First-principles data

formula	symmetry	case	theory	remark	result
ZnCdS₂	P3m1	(11-20) facet, film thickness 7.9 Å	PBE+D3(BJ)	doubtful: it includes the strain energy of another functional's geometry	E_surf 0.51 J m-2
MoWC	P2₁2₁2	substitutional phosphorus on the carbon site (PC) (next to 2 Mo and 4 W), 25% P doping	r²SCAN	-	a 4.764 Å; b 5.456 Å; cell length c 6.185 Å; average distance from the dopant site to its 6 nearest neighbors 2.333 Å; relative change in mean atomic volume 7.822 %
ZrSi2-type HfSi₂	-	-	GGA-PBE	doubtful: it includes the strain energy of another functional's geometry	formation energy per atom -0.61 eV per atom
Heusler MnCo₂Ti	Fm-3m	(110) facet, film thickness 6.2 Å	PW91	-	E_vac − E_F 4.53 eV
SnGe₄STe₄	R3m	-	SCAN	-	hole effective mass (harmonic mean over directions) 0.213 m_0
TiN	I4/mmm	neutral titanium vacancy (VTi), biaxially strained by +0.75% in the (001) plane, supercell of 54 atoms, titanium-rich	GGA-PBEsol	-	E_form 3.65 eV
benitoite-type TiBaSi₃O₉	-	-	r²SCAN	-	computed width of the largest electronic gap close to E_F 3.711 eV; computed energy gap between occupied and unoccupied states 3.711 eV
L10 PdFe	-	(110) facet, film thickness 3.8 Å	GGA-PBEsol	-	E_vac − E_F 4.75 eV
WMoHf₂O₁₀	Pm	-	GGA-PBEsol	-	Debye temperature from elastic constants 197.5 K
SnGeSTe	R3m	(11-20) surface, 4.2 Å film	CHGNet 0.3.0 (machine-learned potential)	-	E_surf 0.06 J m-2
Zn5S2Te3	R3m	(11-20) surface, 6.1 Å film	GGA-PBEsol	-	⟨d_NN⟩ 2.400 Å; film thickness t from the outermost nuclear positions 4.728 Å; shortest interatomic distance d_min 2.250 Å
MoTiTe₄	C2/m	2D slab, 2 monolayers	DFT-LDA	-	E_vac − E_F 5.31 eV